Computed values

Calculations on the removal of one surface atom as SrCl2(g) on initially bare tetragonal SrTiO3(001), SrO-ended, after replacing 5.0 O per nm² by 2 Cl each (1.21 nm² cell) with r2SCAN+rVV10 (remark: not checked against measurements; a rebuilt layer, which a real surface needn't reach; an upper bound) yield a lowest-energy removal cost among the sites examined, any ligands taken off the surface of 3.28 eV.

Calculations on the removal of one surface atom as SiF4(g) on restructured α-cristobalite-phase SiO₂(101) with NH₂ present, following replacement of 4.9 NH₂ per square nanometre by F (simulation cell with a 1.63 nm² cross-section parallel to the surface) with RPBE//r2SCAN+rVV10 (remark: not checked against measurements; a rebuilt layer, which a real surface needn't reach; an upper bound; the surface is metastable, as it has a lower form) yield a lowest-energy removal cost among the sites examined, any ligands taken off the surface of 5.57 eV.

Calculations on the removal of one surface atom as GaCl3(g) on slab of GaN(0001) passivated with OH on ¾ of its uppermost Ga atoms and H₂O on the remaining ¼, after one-for-one replacement of OH by Cl to a coverage of 8.6 Cl/nm² (simulation cell with a 1.05 nm² cross-section parallel to the surface) with HSE06//r2SCAN+rVV10 (remark: not checked against measurements; a rebuilt layer, which a real surface needn't reach; an upper bound; the polar slab has an unscreened field; the starting surface has a lower form) yield a lowest-energy removal cost among the sites examined, any ligands taken off the surface of 2.95 eV.

With RPBE//r2SCAN+rVV10, we obtain for the removal of one surface atom as CF2(g) on initially bare diamond(100), with symmetric dimers (2×1), after adsorbing 7.9 HF per nm² (simulation cell with a 1.01 nm² cross-section parallel to the surface) (remark: not checked against measurements; an upper bound; r2SCAN+rVV10's magnetism here may be an artefact) a lowest-energy removal cost among the sites examined, any ligands taken off the surface of 7.34 eV.

Calculations on the removal of one surface atom as AsO(g) on initially unpassivated GaAs(110) with oxygen adsorbed to an areal density of 26.6 atoms/nm² (simulation cell with a 1.35 nm² cross-section parallel to the surface) with rev-vdW-DF2//r2SCAN+rVV10 (remark: not checked against measurements; a rebuilt layer, which a real surface needn't reach; an upper bound) yield a lowest-energy removal cost among the sites examined, any ligands taken off the surface of 4.50 eV.

With r2SCAN+rVV10, we obtain for the removal of one surface atom as GeF2(g) on Ge(100)-(2×1), with one H on each dimer atom, after adsorbing 1.6 HF per nm² (1.28 nm² cell) (remark: not checked against measurements; a rebuilt layer, which a real surface needn't reach; an upper bound) a lowest-energy removal cost among the sites examined, any ligands taken off the surface of 2.58 eV.

Calculations on the removal of one surface atom as ZrCl4(g) on rearranged form of bare monoclinic ZrO2(001), after adsorbing 5.6 HCl per nm² (1.07 nm² cell) with r2SCAN+rVV10 (remark: not checked against measurements; a rebuilt layer, which a real surface needn't reach; an upper bound) yield a lowest-energy removal cost among the sites examined, any ligands taken off the surface of 4.59 eV.

With rev-vdW-DF2//r2SCAN+rVV10, we obtain for the removal of one surface atom as SiCl2(g) on Cl-substituted OH/Si(111) (one OH atop each outermost Si, 2.6 OH per nm² replaced) (simulation cell with a 1.15 nm² cross-section parallel to the surface) (remark: not checked against measurements; an upper bound) a lowest-energy removal cost among the sites examined, any ligands taken off the surface of 4.93 eV.

Calculations on the removal of one surface atom as RuCl4(g) on initially bare Ru(10-10), after adsorbing 13.1 Cl per nm² (0.92 nm² cell) with RPBE//r2SCAN+rVV10 (remark: not checked against measurements; a rebuilt layer, which a real surface needn't reach; an upper bound; r2SCAN+rVV10's magnetism here may be an artefact) yield a lowest-energy removal cost among the sites examined, any ligands taken off the surface of -0.55 eV.

Calculations on the removal of one surface atom as NbF4(g) on F-adsorbed Nb(110) (θ = 26.1 F/nm², initially adsorbate-free surface) (simulation cell with a 0.92 nm² cross-section parallel to the surface) with r2SCAN+rVV10 (remark: not checked against measurements; a rebuilt layer, which a real surface needn't reach; an upper bound) yield a lowest-energy removal cost among the sites examined, any ligands taken off the surface of 2.47 eV.

With HSE06//r2SCAN+rVV10, we obtain for the removal of one surface atom as SiCl(g) on initially bare Si0.5Ge0.5(100), with buckled dimers (p(2×2)), after adsorbing 6.5 Cl per nm² (1.23 nm² cell) (remark: not checked against measurements; an upper bound; one random arrangement of the alloy) a lowest-energy removal cost among the sites examined, any ligands taken off the surface of 5.25 eV.

With r2SCAN+rVV10, we obtain for the removal of one surface atom as SiH(g) on H/4H-SiC(112̄0) at 14.9 H per nm², starting from the bare surface (simulation cell with a 1.07 nm² cross-section parallel to the surface) (remark: not checked against measurements; an upper bound) a lowest-energy removal cost among the sites examined, any ligands taken off the surface of 9.56 eV.

With rev-vdW-DF2//r2SCAN+rVV10, we obtain for the removal of one surface atom as TaCl5(g) on Cl-adsorbed Ta(110) (θ = 13.0 Cl/nm², initially adsorbate-free surface) (simulation cell with a 0.92 nm² cross-section parallel to the surface) (remark: not checked against measurements; an upper bound) a lowest-energy removal cost among the sites examined, any ligands taken off the surface of 2.00 eV.

With RPBE//r2SCAN+rVV10, we obtain for the removal of one surface atom as AuF(g) on F-adsorbed Au(100) (θ = 5.9 F/nm², initially adsorbate-free surface) (simulation cell with a 1.34 nm² cross-section parallel to the surface) (remark: not checked against measurements; an upper bound) a lowest-energy removal cost among the sites examined, any ligands taken off the surface of 1.94 eV.

With RPBE//r2SCAN+rVV10, we obtain for the removal of one surface atom as WF(g) on F-adsorbed W(100) (θ = 2.5 F/nm², initially adsorbate-free surface) (simulation cell with a 0.80 nm² cross-section parallel to the surface) (remark: not checked against measurements; an upper bound; r2SCAN+rVV10's magnetism here may be an artefact) a lowest-energy removal cost among the sites examined, any ligands taken off the surface of 7.75 eV.

Calculations on the removal of one surface atom as GaCl3(g) on initially bare amorphous InGaZnO4, after replacing 7.7 O per nm² by 2 Cl each (1.16 nm² cell) with RPBE//r2SCAN+rVV10 (remark: not checked against measurements; a rebuilt layer, which a real surface needn't reach; an upper bound; one patch of a glass that a learned potential made) yield a lowest-energy removal cost among the sites examined, any ligands taken off the surface of 0.44 eV.

With r2SCAN+rVV10, we obtain for the removal of one surface atom as NH3(g) on β-Si₃N₄(101̄0) (4.5 NH₂ nm⁻², 4.5 NH nm⁻²) covered with 1.5 nm⁻² of adsorbed HF (simulation cell with a 1.32 nm² cross-section parallel to the surface) (remark: not checked against measurements; an upper bound) a lowest-energy removal cost among the sites examined, any ligands taken off the surface of 0.48 eV.

Calculations on the removal of one surface atom as H2O(g) on hydroxylated α-Al2O3(1-102), with 4.1 terminal OH and 4.1 bridging OH per nm², after adsorbing 0.8 HCl per nm² (simulation cell with a 1.22 nm² cross-section parallel to the surface) with r2SCAN+rVV10 (remark: not checked against measurements; an upper bound; the starting surface has a lower form) yield a lowest-energy removal cost among the sites examined, any ligands taken off the surface of 1.83 eV.